Computed values

HSE06 (relaxed in HSE06) predicts that interstitial chlorine in low-density amorphous InGaZnO$_{4}$ (4.75 g/cm³) (E$_{F}$ at the CBM, referenced to ½Cl$_{2}$) (remark: a learned potential made the glass; not checked against measurements) has a standard deviation of the defect formation energy across sites (q = -1) of 0.28 eV.

DD-PBE0 predicts that interstitial H in amorphous Ga-Sn oxide (Ga:Sn = 1:1) (Fermi level at the conduction band minimum, against ½H2) (remark: a learned potential made the glass; not checked against measurements; some of its traps are shallow in r2SCAN, and may ionise in a larger cell) has a standard deviation of the defect formation energy across sites (q = -1) of 0.41 eV.

HISS predicts that an O vacancy holding one H in amorphous In-Sb oxide (In:Sb = 5:1) (E$_{F}$ at the CBM, chemical potentials referenced to ½O$_{2}$ and ½H$_{2}$) (remark: a learned potential made the glass; not checked against measurements) has a standard deviation of the defect formation energy across sites (q = +1) of 0.38 eV.

r²SCAN gives an O vacancy holding one H in amorphous In-Sn oxide (In:Sn = 5:1) (E$_{F}$ at the CBM, chemical potentials referenced to ½O$_{2}$ and ½H$_{2}$) (remark: a learned potential made the glass; not checked against measurements; some of its traps are shallow in r2SCAN, and may ionise in a larger cell; at some sites another trap is over 1 eV lower) a standard deviation of the defect formation energy across sites (q = -1) of 0.73 eV.

HISS gives O-site vacancy in amorphous quaternary In–Sn–Zn–O, In:Sn:Zn = 3:1:2 (E$_{F}$ at the CBM, referenced to ½O$_{2}$) (remark: a learned potential made the glass; not checked against measurements; some of its traps are shallow in r2SCAN, and may ionise in a larger cell; at some sites another trap is over 1 eV lower) a standard deviation of the defect formation energy across sites (q = 0) of 0.43 eV.

HISS gives interstitial O in a non-crystalline In-Ga-Zn mixed oxide (In:Ga:Zn = 4:1:1 by moles of metal) (E$_{F}$ at the CBM, referenced to ½O$_{2}$) (remark: a learned potential made the glass; not checked against measurements, and a related check on crystals missed) a standard deviation of the defect formation energy across sites (q = -2) of 0.35 eV.

r²SCAN gives O-site vacancy in amorphous quaternary In–Ga–Mg–O, In:Ga:Mg = 1:1:1 (E$_{F}$ at the CBM, referenced to ½O$_{2}$) (remark: a learned potential made the glass; not checked against measurements) a standard deviation of the defect formation energy across sites (q = +2) of 0.57 eV.

r²SCAN predicts that an O vacancy holding one H in amorphous In-Ti oxide (In:Ti = 5:1) (E$_{F}$ at the CBM, chemical potentials referenced to ½O$_{2}$ and ½H$_{2}$) (remark: a learned potential made the glass; not checked against measurements; single trapped electrons weren't searched, and may be lower in hybrids; some of its traps are shallow in r2SCAN, and may ionise in a larger cell; at some sites another trap is over 1 eV lower) has a standard deviation of the defect formation energy across sites (q = -1) of 0.75 eV.

HSE06 (relaxed in HSE06) predicts that interstitial H in non-crystalline In-Si oxide of metal ratio In:Si = 14:1 (E$_{F}$ at the CBM, referenced to ½H$_{2}$) (remark: a learned potential made the glass; not checked against measurements; some of its traps are shallow in r2SCAN, and may ionise in a larger cell) has a standard deviation of the defect formation energy across sites (q = -1) of 0.47 eV.

DD-PBE0 predicts that interstitial H in amorphous SnO2 (Fermi level at the conduction band minimum, against ½H2) (remark: a learned potential made the glass; not checked against measurements; some of its traps are shallow in r2SCAN, and may ionise in a larger cell) has a standard deviation of the defect formation energy across sites (q = -1) of 0.44 eV.

HISS gives V_O in a-In-Ge-O (In:Ge = 5:1) (E$_{F}$ at the CBM, referenced to ½O$_{2}$) (remark: a learned potential made the glass; not checked against measurements) a standard deviation of the defect formation energy across sites (q = +2) of 0.74 eV.